Computed values

Formula  Symmetry  System  Method  Result
tetragonal Mn<sub>6</sub>AgZnN<sub>2</sub>  No. 123  -  LAK  average DOS within approximately ±0.2 eV of the Fermi level 0.360 states/eV per atom; spin polarization near the Fermi level -10.15 %; maximum atom-resolved spin moment 3.505 μB
monoclinic SnSe<sub>2</sub>O<sub>6</sub>  No. 14  -  PBE  formation enthalpy -1.07 eV atom⁻¹
tetragonal InGaN<sub>2</sub>  No. 115  (001)-plane biaxial strain: -3%, cell clamped out of plane  SevenNet-0 (machine-learned potential)  E<sub>strained</sub> − E<sub>unstrained</sub> 25.00 meV per atom; mean in-plane stress (negative in compression) -10.27 GPa
MgCd3O4  P3m1  +1% uniaxial strain along [0001]  LDA  length of lattice vector a 3.449 angstrom; c-axis lattice parameter 11.43 angstrom; mass per unit volume 6.000 g cm⁻³; mean nearest-neighbor separation 2.088 angstrom; shortest Cd–neighbor distance in the first coordination shell 2.154 angstrom; longest Cd–neighbour distance in the first coordination sphere 2.181 angstrom
hexagonal Y<sub>2</sub>F<sub>3</sub>Cl<sub>3</sub>  No. 187  -  r²SCAN+rVV10  electron effective mass m* 0.97 m_e
orthorhombic Mg<sub>2</sub>Hg<sub>3</sub>Te<sub>5</sub>  No. 44  -  PBEsol  mass per unit volume 6.289 g cm⁻³; mean nearest-neighbor separation 2.795 angstrom; length of lattice vector a 4.603 angstrom; unit cell dimension b 22.95 angstrom; c-axis lattice parameter 6.442 angstrom; ⟨d<sub>NN</sub>⟩ (Hg site, 4-fold coordination) 2.819 angstrom
tetragonal In<sub>6</sub>AlAs<sub>7</sub>  No. 119  -  PET-OMAD-S (machine-learned potential)  formation enthalpy -0.22 eV atom⁻¹
tetragonal RbMn<sub>3</sub>F<sub>12</sub>  No. 87  -  PBE+U  formation enthalpy -2.26 eV atom⁻¹